| Crystal | Space group | Theory | Electrical resistivity at 300 K [μΩ cm] | expt. |
|---|---|---|---|---|
| hexagonal Al₃NiY₃Ge₂ | P6̄2m, no. 189 | r2SCAN meta-GGA | 47 | - |
| tetragonal RuTa₃ | P4/mmm, no. 123 | r2SCAN meta-GGA | 8 | - |
| orthorhombic Ir₃Ru₃MoW | Amm2, no. 38 | r2SCAN meta-GGA | 11 | - |
| TaGe2 | P4/nmm | r2SCAN meta-GGA | 27 | TaGe2 (P6222): resistivity 70.5 μΩ cm (298 K) |